Computed values

We ran r2SCAN+rVV10 on TiN(001)/ZrO2-terminated BaZrO$_{3}$(001) and found that its spacing is 2.23 Å.
When the c-BN(110)/ScAu interface is calculated with r2SCAN, the interface energy is 2.34 J/m².
We ran r2SCAN+rVV10 on an Im$\bar{3}$m Ta(110)/Pnnm FeP$_{2}$(010) stack and found that its shortest distance across is 2.47 Å and its interface dipole is -0.37 eV.
We ran r2SCAN with HSE06 band edges on the Si(100)/α-FeSi$_{2}$ interface, with Be segregated at the interface (remark: this method failed its lab check) and found that its electron barrier is 0.71 eV and its hole barrier is 0.41 eV.
We ran r2SCAN with HSE06 band edges on MoIr3 on diamond(111) (remark: this method failed its lab check) and found that its electron barrier is 3.87 eV and its hole barrier is 1.42 eV.
We ran r2SCAN on the SiGe(110)/Ti$_{3}$Ir interface and found that its interface energy is -0.03 J/m².
When F$\bar{4}$3m AlSb(110) on a R$\bar{3}$m KErTe$_{2}$(10$\bar{1}$4) substrate is calculated with r2SCAN+rVV10 with HSE06 band edges (remark: 4f levels left out), the valence offset (film less substrate) is 0.47 eV and the conduction offset (film less substrate) is 0.38 eV.
When a NiAl(110) contact to 1L MoSSe (S side down) is calculated with r2SCAN+rVV10, the unrelaxed work of separation is 0.876 J/m², the spacing is 2.333 Å, the work function of the contact is 4.873 eV and the change of vacuum level on adding the sheet is -0.655 eV.
When a P4/mmm MnIr(112)/P2/c InTaO$_{4}$(110) stack is calculated with r2SCAN+rVV10 (remark: this method failed a lab check: work of separation), the work of separation is 2.03 J/m².
When P6$_{3}$/mcm Sc$_{5}$Si$_{3}$(10$\bar{1}$0) on a R$\bar{3}$m AgScO$_{2}$(0001) substrate is calculated with r2SCAN+rVV10 with HSE06 band edges (remark: this method failed a lab check: a barrier's change between two metals on one substrate), the electron barrier is 1.08 eV and the hole barrier is 2.44 eV.
We ran r2SCAN+rVV10 with HSE06 band edges on P$\bar{3}$m1 Ge$_{2}$As$_{2}$Te$_{5}$(0001) on an I$\bar{4}$2m Ag$_{2}$BaGeS$_{4}$(100) substrate and found that its valence offset (film less substrate) is 0.76 eV and its conduction offset (film less substrate) is -0.41 eV.
We ran r2SCAN+rVV10 on Cmcm NaAlF4(010) on Pm-3m LaAlO3(110) and found that its work of separation is 0.78 J/m², its shortest distance across is 2.19 Å and its interface dipole is -1.28 eV.